First-principles data

gas-phase reaction SiHCl<sub>2</sub>Br⁻ → SiCl<sub>2</sub>Br + H⁻; ωB97M-V//ωB97X-D3(BJ) (remark: not checked against measurements); dissociation energy (T = 0 K) 3.74 eV
β-Ga<sub>2</sub>O<sub>3</sub> (space group #12), Va<sub>O</sub>-N<sub>O</sub> pair, charge +2, spin 1/2, on the O site with 4 Ga at a mean 2.01 Å and the O site with 3 Ga at a mean 1.87 Å, about C1 symmetry, nucleus: Ga with 4 O at 1.85 to 2.08 Å and 1 N at 1.93 Å, 1.93 Å from the atom with the most spin; PBEsol on HSE06 geometries (remark: the isotropic part lacks core polarization); A<sub>iso</sub>(⁶⁹Ga) -116 MHz; Ga-69 dipolar hyperfine constant A<sub>dip</sub> (A∥ = A<sub>iso</sub> + 2A_dip) 3.57 MHz